Simulation summary

According to rev-vdW-DF2, the band of the O-C stretch of CH3 bonded to O (mixed with the rock of CH3 bonded to O; one mode per cell) at the reacting site after the step Si-H* + Hf(MeCp)2Me(OMe) → Si-Hf(MeCp)2(OMe)* + CH4 on Si(100)-(2×1), with one H on each dimer atom (1.2 nm² cell) (remark: the product may have lower forms) has a harmonic frequency of 1130 cm⁻¹.
At the HSE06 at r2SCAN's lattice level, a native C interstitial in zinc-blende SiC (3C polytype, charge 0, D2d symmetry, local vibrational mode: the 2nd highest of 2, 2-fold degenerate) (remark: the ground state's spin is unsure) shows a harmonic vibrational frequency of 1039 cm⁻¹.
According to r2SCAN+rVV10, the band of the Si-O stretch of OH bonded to Si (mixed with the bend of OH bonded to Si; motion of the slab's own bonds; the lower in wavenumber of 2 such; one mode per cell) at the reacting site after the step O-H* + O-Ru(EtCp)* → (O)2Ru* + EtCpH (earlier: Ru(EtCp)(dmpd) binds at O-H and loses dmpd as Hdmpd; dmpd = 2,4-dimethylpentadienyl) on amorphous SiO2 slab bearing 4.1 OH per square nanometer of surface (1.5 nm² cell) (remark: such values missed their lab check in r2SCAN+rVV10; one small patch, and a learned potential made the glass; the product may have lower forms) has a harmonic frequency of 843 cm⁻¹.
According to rev-vdW-DF2, the band of the Si-N stretch of NH2 bonded to Si (2 modes per cell) at the reacting site before the step N-H* + SiMe2(NMe2)2 → N-SiMe(NMe2)2* + CH4 on β-Si3N4(0001) with 6.0 NH2 and 6.0 NH per nm² (1.5 nm² cell) (remark: such values missed their lab check in r2SCAN+rVV10) has an intensity-weighted band centre (harmonic) of 811 cm⁻¹.
According to r²SCAN, Zr-site Mg complexed with O-site N in monoclinic ZrO2 (charge +3, at a 3-fold site of O, C1 symmetry, local vibrational mode: the 2nd highest of 3, mainly a stretch of O-N) (remark: its lab check passed, but had no case like this) has a harmonic vibrational frequency of 1210 cm⁻¹, a harmonic vibrational frequency with the defect's ¹⁴N replaced by ¹⁵N of 1185 cm⁻¹ and a harmonic LVM frequency with one ¹⁶O located 1.27 Å from the defect N replaced by ¹⁸O of 1189 cm⁻¹.
According to rev-vdW-DF2, the band of the Mo-O stretch of O bonded to Mo (one mode per cell) at the reacting site after the step O-H* + MoO2Cl2 → O-MoO2Cl* + HCl on amorphous HfO2 slab bearing 6.7 OH per square nanometer of surface (1.2 nm² cell) (remark: such values missed their lab check in r2SCAN+rVV10; one small patch, and a learned potential made the glass; the product may have lower forms) has a harmonic frequency of 984 cm⁻¹.
According to GGA-PBEsol, the band of the antisymmetric C-H stretch of CH3 bonded to Si (6 modes per cell) at the reacting site after the step O-H* + SiMe3(NMe2) → O-SiMe3* + HNMe2 on hydroxylated α-Al2O3(1-102) with terminal and bridging OH densities of 4.1 and 4.1 nm⁻² (1.2 nm² cell) (remark: such values missed their lab check in r2SCAN+rVV10; the product may have lower forms) has an intensity-weighted band centre (harmonic) of 3016 cm⁻¹.
At the r²SCAN level, Ga-site Al complexed with a Ga-site vacancy in GaN (charge -3, C1 symmetry, further mode above the host's phonon bands: the highest of 3, largest on an N with 3 Ga as neighbours) shows a harmonic vibrational frequency of 803 cm⁻¹.
According to GGA-PBEsol, the band of the Al-Cl stretch of Cl bonded to Al (one mode per cell) at the reacting site after the step O-AlCl2* + H2O → O-AlCl(OH)* + HCl (earlier: AlCl3 monomer binds at O-H and loses Cl as HCl) on amorphous InGaZnO4 with 6.9 OH per nm² (1.2 nm² cell) (remark: such values missed their lab check in r2SCAN+rVV10; one small patch, and a learned potential made the glass; the product may have lower forms) has a harmonic frequency of 519 cm⁻¹.
At the rev-vdW-DF2 level, the band of the bend of OH bonded to Hf and two La (the 3rd highest in wavenumber of 3 such; one mode per cell) at the reacting site after the step O-H* + HfCl4 → O-HfCl3* + HCl on hydroxylated h-La2O3(0001) slab carrying 10.0 OH groups per nm² (1.2 nm² cell) (remark: such values missed their lab check in r2SCAN+rVV10; one of several forms of this termination; the product may have lower forms) shows a harmonic frequency of 762 cm⁻¹.
At the r2SCAN+rVV10 level, the band of the symmetric N-H stretch of hydrogen-bonded NH2 bonded to Al (one mode per cell) at the reacting site before the step N-H* + N-Hf(NH2)3* → (N)2Hf(NH2)2* + NH3 (earlier: HfCl4 binds at N-H and loses Cl as HCl, then NH3 replaces the grafted group's Cl with NH2, releasing HCl (three times)) on (NH2 + H)/AlN(10-10) at full coverage (one NH2 atop each surface Al, one H atop each surface N) (0.9 nm² cell) shows a harmonic frequency of 3415 cm⁻¹ and a harmonic wavenumber with deuterium substituted for hydrogen of 2475 cm⁻¹.
At the GGA-PBEsol level, the band of the C-O stretch of CO bonded to Co and Ir (one mode per cell) at the reacting site after the step CoCp(CO)2 → Co(C5H5)(CO)* + CO* on bare Ir(111) (1.0 nm² cell) (remark: such values missed their lab check in r2SCAN+rVV10; the product may have lower forms) shows a harmonic frequency of 1810 cm⁻¹.
According to GGA-PBEsol, the band of the Hf-Cl stretch of Cl bonded to Hf (the higher in wavenumber of 2 such; one mode per cell) at the reacting site after the step HfCl4 → HfCl3* + Cl* on bare InAs(110) surface (1.6 nm² cell) (remark: the product may have lower forms) has a harmonic frequency of 403 cm⁻¹.
According to PBEsol at r2SCAN's lattice, a substitutional O atom complexed with a substitutional Sn atom in cubic diamond (C) (charge -1, C1 symmetry, local vibrational mode: the only one, mainly a stretch of C-O) has a harmonic vibrational frequency of 1501 cm⁻¹.
According to r2SCAN+rVV10, the band of the W-F stretch of F bonded to W (one mode per cell) at the reacting site before the step WF4* → WF3* + F* (earlier: WF6 dissociates at its bond to F, then the fragment gives F to the face) on pristine Mo(110) (1.1 nm² cell) (remark: such values missed their lab check in r2SCAN+rVV10) has a harmonic frequency of 661 cm⁻¹.
At the HSE06 at r2SCAN's lattice level, B on Si's site next to Si on Hf's site in HfSiO4 in I41/amd (charge -2, Cs symmetry, local vibrational mode: the highest of 3, in a phonon gap) (remark: its lab check passed, but had no case like this) shows a harmonic vibrational frequency of 828 cm⁻¹.
According to rev-vdW-DF2, the band of the skeletal bend at C bonded to two C and four Ru (mixed with the antisymmetric Ru-C stretch of C bonded to two C and four Ru; antisymmetric Ru-C stretch of CH bonded to two C and two Ru; one mode per cell) at the reacting site after the step RuCp2 → C10H9Ru* + H* (RuCp2 dissociates at a C-H bond of a ring) on pristine Ru(0001) (1.0 nm² cell) (remark: such values missed their lab check in r2SCAN+rVV10; the product may have lower forms) has a harmonic frequency of 520 cm⁻¹.
According to rev-vdW-DF2, the band of the antisymmetric C-H stretch of CH3 bonded to N (2 modes per cell) at the reacting site after the step SiMe3(NMe2) → SiMe3* + NMe2* on clean Ge(100)-p(2×2) with buckled dimers (1.3 nm² cell) (remark: the product may have lower forms) has an intensity-weighted band centre (harmonic) of 2979 cm⁻¹.